Simulation summary

orthorhombic AlHf2Si2 (space group Immm) by LDA => DOS within ~0.2 eV of EF 0.408 states/eV per atom
B1 ZrN, +6.75% shear strain between [001] and [110] by PBEsol => DOS within ~0.2 eV of EF 0.312 states/eV per atom, mean carrier speed at the Fermi energy 10.25 10⁵ m/s, shear stress τ 8.132 GPa
Rb2AuBr3Cl (space group Amm2) by r²SCAN => DOS within ~0.2 eV of EF 0.475 states/eV per atom
tetragonal Ta2SiP (space group P4mm), on the lattice of W2SiP by r²SCAN => DOS within ~0.2 eV of EF 0.402 states/eV per atom, mean carrier speed at the Fermi energy 4.912 10⁵ m/s, Drude plasma energy ħω_p averaged over directions 4.783 eV, intraband plasma frequency ωp (E ∥ ab) 5.404 eV, c-axis unscreened plasma energy 3.197 eV, direction-averaged ρλ 12.35 10⁻¹⁶ Ω m²
tetragonal Ge3Si2C (space group I-4m2), at 2.5 GPa by r²SCAN => DOS within ~0.2 eV of EF 0.023 states/eV per atom
rhombohedral AlGaNSb (space group R3m) by MN15-L => DOS within ~0.2 eV of EF 0.196 states/eV per atom
Ti3Ru5 (space group P-6m2) by HSE06 => DOS within ~0.2 eV of EF 0.942 states/eV per atom
gamma-FeSi2, +3.6% biaxial strain in the (001) plane, other dimensions held by WC => DOS within ~0.2 eV of EF 0.941 states/eV per atom, mean carrier speed at the Fermi energy 3.818 10⁵ m/s, elastic strain energy 36.10 meV/atom, average in-plane stress (tensile positive) 11.65 GPa
AgTi4SnC2 (space group P-6m2), on the lattice of MgTi4SnC2 by rev-vdW-DF2 => DOS within ~0.2 eV of EF 0.641 states/eV per atom
trigonal VHf2SSe5 (space group P3m1), on the lattice of Hf2SnSSe5 by EV93 => DOS within ~0.2 eV of EF 0.336 states/eV per atom, spin polarisation near the Fermi level 89.75 %, largest on-site spin moment 1.513 μ_B
trigonal B3GaSb4 (space group P3m1) by MGGAC => DOS within ~0.2 eV of EF 0.082 states/eV per atom
tetragonal AlCuRu (space group P4/nmm) by r²SCAN => DOS within ~0.2 eV of EF 0.686 states/eV per atom
Mg3TlN (space group Pm-3m) by LDA => DOS within ~0.2 eV of EF 0.284 states/eV per atom
hexagonal NiPt3Mo2 (space group P-6m2) by LDA => DOS within ~0.2 eV of EF 0.994 states/eV per atom
CsCl-type CoSi (space group Pm-3m), -2.25% biaxial strain in the (001) plane, other dimensions held by WC => DOS within ~0.2 eV of EF 0.830 states/eV per atom, mean carrier speed at the Fermi energy 2.779 10⁵ m/s, spin polarisation near the Fermi level -47.76 %, largest on-site spin moment 0.428 μ_B
tetragonal RhIrMo2 (space group P4/mmm), +0.8% biaxial strain in the (001) plane by PBEsol => DOS within ~0.2 eV of EF 0.523 states/eV per atom, mean carrier speed at the Fermi energy 6.865 10⁵ m/s, elastic strain energy 2.926 meV/atom, average in-plane stress (tensile positive) 4.290 GPa
Sc3NiAu2 (space group P4/mmm) by HSE03 => DOS within ~0.2 eV of EF 0.563 states/eV per atom
tetragonal CdNi6Ti (space group P4/mmm) by PBEsol => DOS within ~0.2 eV of EF 1.012 states/eV per atom, spin polarisation near the Fermi level -42.74 %, polycrystalline shear modulus in the Voigt-Reuss-Hill approximation 83.30 GPa, VRH-averaged elastic modulus E 218.4 GPa, elastic tensor component C11 260.2 GPa, elastic tensor component C12 162.9 GPa
La2AgIn3 (space group Cm) by AM05 => DOS within ~0.2 eV of EF 0.755 states/eV per atom
tetragonal InSn2Au (space group I4/mmm), on the lattice of AuAg2In by mBEEF => DOS within ~0.2 eV of EF 0.349 states/eV per atom
SnGe5C2 (space group Cmm2) by v2-sregTM => DOS within ~0.2 eV of EF 0.131 states/eV per atom
CsRbAuF6 (space group Cm) by r²SCAN (remark: doubtful: the average over energy may be far from the value at the Fermi level itself, and can even change the other way) => DOS within ~0.2 eV of EF 0.598 states/eV per atom
tetragonal NbTiSb (space group I4mm) by AM05 => DOS within ~0.2 eV of EF 0.640 states/eV per atom, mean carrier speed at the Fermi energy 3.618 10⁵ m/s, Drude plasma energy ħω_p averaged over directions 3.808 eV, intraband plasma frequency ωp (E ∥ ab) 3.554 eV, c-axis unscreened plasma energy 4.272 eV, direction-averaged ρλ 15.10 10⁻¹⁶ Ω m²
trigonal ordered GaSb0.75As0.25 (space group P3m1) by LDA => DOS within ~0.2 eV of EF 0.039 states/eV per atom